Calculated properties

formula & method & remark & forward activation barrier from the adsorbed reactant [eV] \\
\hline
the reaction CH3C(C)CHC(CH)CH3* → CH3C(CH)CHC(C)CH2* + H* on Ru(10-15) & rev-vdW-DF2 & this method missed its lab check & 0.08 \\
the reaction Si(CH3)(OH)* → SiCH3* + OH* on Mo(110) & r2SCAN+rVV10//rev-vdW-DF2 & the same calculation in rev-vdW-DF2 missed its lab check & 0.25 \\